{"compound": "HgBiSb", "space_group": "P3m1", "method": "mBEEF", "density of states within about 0.4 eV of the Fermi level [states/eV per atom]": 0.339, "energy of mixing from HgSb2 and HgBi2 in the P-3m1 structure [meV/atom]": 2.211}
{"compound": "CuAgB2Se4", "space_group": "P-1, triclinic", "method": "PBEsol", "density of states within about 0.4 eV of the Fermi level [states/eV per atom]": 0.227, "shear modulus (Hill average) [GPa]": 19.57, "Young's modulus (Hill average) [GPa]": 49.35, "highest zone-centre vibration of the computed cell [cm⁻¹]": 1018, "Poisson's ratio (Hill average)": 0.261, "longitudinal speed of sound in a polycrystal [km/s]": 3.292}
{"compound": "AgMg5", "space_group": "P-62m, hexagonal", "method": "rVV10", "density of states within about 0.4 eV of the Fermi level [states/eV per atom]": 0.322}
{"compound": "CaZn2GaAl", "space_group": "F222", "method": "HSE06", "density of states within about 0.4 eV of the Fermi level [states/eV per atom]": 0.286}
{"compound": "PdSn2", "space_group": "Fm-3m, cubic", "method": "LDA", "remark": "doubtful", "density of states within about 0.4 eV of the Fermi level [states/eV per atom]": 0.363}
{"compound": "La6AsP3Se2", "space_group": "C2, monoclinic", "system": "+2.4% biaxial (100) strain at constant perpendicular cell length", "method": "PBEsol", "density of states within about 0.4 eV of the Fermi level [states/eV per atom]": 0.360, "energy relative to the unstrained cell [meV/atom]": 16.23, "mean in-plane stress, positive in tension [GPa]": 3.790}
{"compound": "SrCaAu2Zn2", "space_group": "C2/m, monoclinic", "method": "HSE06", "density of states within about 0.4 eV of the Fermi level [states/eV per atom]": 0.467}
{"compound": "CoNi2", "space_group": "Fmmm, orthorhombic", "method": "PBEsol+SOC", "density of states within about 0.4 eV of the Fermi level [states/eV per atom]": 1.212, "largest spin moment on one atom [μB]": 1.687, "largest orbital moment on one atom, in size [μB]": 0.068}
{"compound": "rock-salt InAs", "space_group": "Fm-3m", "method": "HISS", "density of states within about 0.4 eV of the Fermi level [states/eV per atom]": 0.386, "highest zone-centre vibration of the computed cell [cm⁻¹]": 169.5}
{"compound": "HfZrNb2V4Ge4", "space_group": "I4mm", "method": "HISS", "density of states within about 0.4 eV of the Fermi level [states/eV per atom]": 0.315}
{"compound": "monoclinic NbTe2", "space_group": "C2/m, monoclinic", "method": "rev-vdW-DF2", "density of states within about 0.4 eV of the Fermi level [states/eV per atom]": 0.456}
{"compound": "CrCo2Al", "space_group": "I4/mmm, tetragonal", "method": "r2SCAN", "density of states within about 0.4 eV of the Fermi level [states/eV per atom]": 0.767, "spin polarisation near the Fermi level [%]": 74.71, "largest spin moment on one atom [μB]": 1.574}